First-principles data

When ordered In$_{0.25}$Ga$_{0.75}$Sb (Pmm2, orthorhombic) is calculated with DFT (PBEsol), the Debye temperature from elastic constants is 230.1 K.

When Al4 Cu1 Ir2 Ni1 (C222, orthorhombic) is calculated with DFT (PBEsol), the Debye temperature from elastic constants is 441.7 K.